1. Ge4P5N3 in R3: PET-OMat-S (machine-learned potential) (remark: doubtful: the cell and its end members may not have kept one structure) energy of mixing from GeN2 and GeP2 in the Pa-3 structure 118.8 meV/atom